Computed values

formula; space group; system; theory; ML-potential 3D percolation barrier for interstitial H migration [eV]
LiMg3; Fm-3m; ion: H, by: interstitial, directions: 3; a learned potential (on structures that it relaxed and DFT didn't); 0.09